compound; symmetry; case; functional; remark; result
TaV2O6N; Pa-3; window: 700 1400; r2SCAN meta-GGA; -; "wavenumber of the most intense Raman band in the 700–1400 cm⁻¹ region 729 1/cm; Raman scattering efficiency of the strongest peak in the 700–1400 cm⁻¹ range 1136.5 10⁻⁹ per cm and steradian; Raman efficiency summed over all non-longitudinal modes between 700 and 1400 cm⁻¹ 1267.8 10⁻⁹ per cm and steradian; area of the dominant Raman band in the 700–1400 cm⁻¹ window normalised to the whole-spectrum area 55 %; frequency of the highest optical mode at q = 0 neglecting LO–TO splitting 1109 1/cm"
monoclinic ZrV2O7; C2/c; -; r2SCAN meta-GGA; with a line 81% as strong at 1001 cm⁻¹; wavenumber of the most intense Raman band in the 700–1400 cm⁻¹ region 794 1/cm